First-principles data

| Crystal | Method | Remark | Energy relative to the bulk α (corundum, R-3c) phase [meV per cation] |
|---|---|---|---|
| bulk θ (C2/m) Al2O3 | PBEsol on r²SCAN+rVV10 geometries | not checked against measurements | 94.7 |